the reaction SiH3OC(CH3)(CHC(CH3)(O))* → SiH2OC(CH3)(CHC(CH3)(O))* + H* on Ni(111) by rev-vdW-DF2 (remark: this method missed its lab check; a lower, chelated state may have been missed; it probably has a faster way to split; no saddle was found on the path; further bonds break past the saddle) => energy barrier of the proposed pathway from the adsorbed reactant 0.01 eV
RuO₄(a) → RuO₃(a) + O(a) on the Ru(0001) surface with a preadsorbed oxygen density of 5.9 atoms/nm², 1.02 nm² cell by optB88-vdW//rev-vdW-DF2 (remark: the same calculation in rev-vdW-DF2 missed its lab check on clean surfaces' barriers; a bond is so stretched that an adsorbate may be little more than its pieces; an adsorbed state may be short-lived; a ligand has nearly left the adsorbed molecule; no saddle was found on the path) => energy barrier of the proposed pathway from the adsorbed reactant 0.00 eV
reaction Ir(C2H4)2(Cp)* → Ir(cyclo[CCHCHCHCH])(C2H4)2* + H* on Ir(111) by optB88-vdW//rev-vdW-DF2 (remark: the same calculation in rev-vdW-DF2 missed its lab check; the barrier may be too low, as DFT didn't follow the whole path; no saddle, as the path falls straight to the products) => energy barrier of the proposed pathway from the adsorbed reactant 0.16 eV, maximum energy along the proposed reaction path, relative to the gas-phase reactant -0.96 eV
the reaction SiHF3* → SiF3* + H* on Mo(111) by rev-vdW-DF2 (remark: this method missed its lab check; it probably has a faster way to split; no saddle was found on the path) => energy barrier of the proposed pathway from the adsorbed reactant 0.06 eV, maximum energy along the proposed reaction path, relative to the gas-phase reactant -0.26 eV